{"formula": "PbZrO3", "sg": "Amm2", "xc": "SevenNet-l3i5 (machine-learned potential)", "energy difference ΔE with respect to the Pm3̄m phase [meV atom⁻¹]": -50.18}
{"formula": "cubic PbTiO₃", "sg": "Pm3̄m, cubic", "case": "started as Pmmm", "xc": "DFT (PBE)", "energy difference ΔE with respect to the Pm3̄m phase [meV atom⁻¹]": 0.00}
{"formula": "cubic perovskite PbHfO₃", "case": "started as Pmmm", "xc": "DFT-LDA", "energy difference ΔE with respect to the Pm3̄m phase [meV atom⁻¹]": 0.00}
{"formula": "tetragonal BaTiO₃", "xc": "r2SCAN meta-GGA", "energy difference ΔE with respect to the Pm3̄m phase [meV atom⁻¹]": -4.27}